First-principles data

We ran PW91 on V<sub>S</sub><sup>0</sup> in rhombohedral manganese monosulfide (R-3m) (supercell of 28 atoms) and found that its net spin magnetic moment per cell is 0.000 Bohr magnetons and its maximum site-projected spin moment is 4.125 Bohr magnetons. We ran GGA-PBE on Se substituting for Cl in Ba2F2BrCl (P4mm) (1 in 4) and found that its net spin magnetic moment per cell is 0.998 Bohr magnetons and its maximum site-projected spin moment is 0.483 Bohr magnetons. When As substituting for Se (5-fold site) in K2Se3 (Cc) (1 in 18) is calculated with DFT-LDA, the net spin magnetic moment per cell is 0.999 Bohr magnetons and the maximum site-projected spin moment is 0.456 Bohr magnetons. We ran GGA-PBEsol on V<sub>Bi</sub><sup>0</sup> in cubic trisodium bismuthide (Fm-3m) (supercell of 32 atoms) and found that its net spin magnetic moment per cell is 1 Bohr magnetons and its maximum site-projected spin moment is 0.025 Bohr magnetons. When Sr<sub>Na</sub> (9-fold site) in trigonal Na<sub>6</sub>OS<sub>5</sub> (P3) (on 1 of 18 sublattice sites) is calculated with GGA-PBE (remark: doubtful), the net spin magnetic moment per cell is 0.333 Bohr magnetons and the maximum site-projected spin moment is 0.069 Bohr magnetons. When In<sub>Zr</sub> (8-fold site) in tetragonal GeO<sub>8</sub>Zr<sub>3</sub> (I-42m) (on 1 of 6 sublattice sites) is calculated with HSE (remark: doubtful), the net spin magnetic moment per cell is 0.250 Bohr magnetons and the maximum site-projected spin moment is 0.046 Bohr magnetons. When V<sub>Cl</sub><sup>0</sup> (1-fold site) in monoclinic Br<sub>3</sub>Cl<sub>3</sub>Cs<sub>2</sub>Ge<sub>2</sub> (Cm) (supercell of 30 atoms) is calculated with GGA-PBEsol, the net spin magnetic moment per cell is 1 Bohr magnetons and the maximum site-projected spin moment is 0.284 Bohr magnetons. When V<sub>Se</sub><sup>0</sup> in a sheet of hafnium(IV) selenide (+1% in-plane biaxial strain, 36-atom supercell) is calculated with GGA-PBE (remark: doubtful), the net spin magnetic moment per cell is 0.004 Bohr magnetons. When N<sub>O</sub> (4-fold site) in orthorhombic disodium metasilicate (Cmc2<sub>1</sub>) (on 1 of 18 sublattice sites) is calculated with DFT-LDA, the net spin magnetic moment per cell is 1 Bohr magnetons and the maximum site-projected spin moment is 0.402 Bohr magnetons. We ran HSE on V<sub>Ga</sub><sup>0</sup> (site 1 of 3) in monoclinic ordered In<sub>0.5</sub>Ga<sub>0.5</sub>P (Cm) (supercell of 36 atoms) (remark: doubtful) and found that its net spin magnetic moment per cell is 3 Bohr magnetons. We ran DFT-LDA on P<sub>Se</sub> (site 3 of 3) in trigonal Se<sub>6</sub>Sn<sub>2</sub>Ti (P-3m1) (on 1 of 24 sublattice sites) (remark: doubtful: the moment doesn't fit the electron count, so bands are partly filled on this k-mesh) and found that its net spin magnetic moment per cell is 0.590 Bohr magnetons and its maximum site-projected spin moment is 0.179 Bohr magnetons. We ran r2SCAN+rVV10 on V<sub>Mn</sub><sup>0</sup> in orthorhombic F<sub>4</sub>MnNi (Cmmm) (supercell of 24 atoms) and found that its net spin magnetic moment per cell is 5 Bohr magnetons and its maximum site-projected spin moment is 4.080 Bohr magnetons. We ran r²SCAN on C<sub>N</sub> (site 1 of 3) in monoclinic AlInN<sub>6</sub>Sc<sub>4</sub> (C2) (on 1 of 24 sublattice sites) (remark: doubtful) and found that its net spin magnetic moment per cell is 0.964 Bohr magnetons. We ran r²SCAN on a neutral Cd vacancy (site 3 of 3) in MgCd3Zn2O6 (P3m1) (36-atom cell) and found that its net spin magnetic moment per cell is 2 Bohr magnetons and its maximum site-projected spin moment is 0.440 Bohr magnetons. We ran r²SCAN on Ge<sub>Bi</sub> in rhombohedral Al<sub>2</sub>BiLuO<sub>6</sub> (R3) (on 1 of 4 sublattice sites) and found that its net spin magnetic moment per cell is 1 Bohr magnetons and its maximum site-projected spin moment is 0.324 Bohr magnetons. When Al<sub>Ge</sub> in β-germanium(IV) nitride (8.33% Al-doped) is calculated with PBE+D3(BJ) (remark: doubtful: the moment doesn't fit the electron count, so bands are partly filled on this k-mesh), the net spin magnetic moment per cell is 0.548 Bohr magnetons and the maximum site-projected spin moment is 0.163 Bohr magnetons. We ran GGA-PBE on Zn<sub>In</sub> in monoclinic InO<sub>7</sub>ScSi<sub>2</sub> (C2) (on 1 of 4 sublattice sites) (remark: doubtful) and found that its net spin magnetic moment per cell is 0.000 Bohr magnetons and its maximum site-projected spin moment is 0.000 Bohr magnetons. We ran DFT-LDA on Te substituting for Br in RbKBrI (R3m) (1 in 7) and found that its net spin magnetic moment per cell is 1 Bohr magnetons and its maximum site-projected spin moment is 0.398 Bohr magnetons. When Se<sub>Br</sub> in rhombohedral BrClLiNa (R3m) (-1.5% biaxial strain in the (0001) plane, 1/7 doping) is calculated with optB86b-vdW, the net spin magnetic moment per cell is 1 Bohr magnetons and the maximum site-projected spin moment is 0.436 Bohr magnetons. When a neutral Li-on-Y antisite in monoclinic LiYO2 (P21/c) (32-atom cell) is calculated with DFT-LDA, the net spin magnetic moment per cell is 1.98 Bohr magnetons and the maximum site-projected spin moment is 0.203 Bohr magnetons. We ran GGA-PBEsol on W<sub>Ta</sub> (site 1 of 2) in monoclinic LuO<sub>8</sub>Ta<sub>2</sub>Y (C2) (on 1 of 4 sublattice sites) and found that its net spin magnetic moment per cell is 0.999 Bohr magnetons and its maximum site-projected spin moment is 0.692 Bohr magnetons. When V<sub>Ga</sub><sup>0</sup> (next to 2 N) in monoclinic AlGa<sub>3</sub>N<sub>2</sub>P<sub>2</sub> (Cm) (supercell of 32 atoms) is calculated with r2SCAN+D3(BJ)-ATM, the net spin magnetic moment per cell is 1 Bohr magnetons and the maximum site-projected spin moment is 0.229 Bohr magnetons. When Bi substituting for Si in SiO2 (R32) (1 in 9) is calculated with GGA-PBE, the net spin magnetic moment per cell is 1 Bohr magnetons and the maximum site-projected spin moment is 0.176 Bohr magnetons. When Si<sub>As</sub> (site 4 of 6) in trigonal Al<sub>5</sub>As<sub>6</sub>Ga (P3m1) (4.17% Si-doped) is calculated with HSE (remark: doubtful), the net spin magnetic moment per cell is 0.000 Bohr magnetons and the maximum site-projected spin moment is 0.000 Bohr magnetons.